r2SCAN meta-GGA gives KInO2 (R-3m, no. 166) a low-frequency dielectric constant of 9.7.

r2SCAN meta-GGA predicts that LiVSe2 (P63/mmc, no. 194) has a computed electronic band gap of 0.36 eV.

a calculation of effective masses (r2SCAN on HSE06's structure, without spin-orbit coupling) gives LiBaP (P63/mmc, no. 194) a mean hole effective mass mh* of 0.61 m0, an electron DOS mass of 1.29 m0, an electron effective mass in the lightest direction of 0.40 m0, a maximum directional electron effective mass of 0.63 m0, a CB to CB+1 separation ΔE at the CBM k-point of 0.32 eV and a density of states effective mass of holes mdh of 0.87 m0.

r2SCAN meta-GGA gives full-Heusler LiPd2Si a width of the hyperbolic energy window of 0.00 eV, a C*ab of 25, a L* colour parameter of 80, an a* value of 5, a CIE b* of 25 and a minimum plasma frequency over polarization directions of 7.72 eV.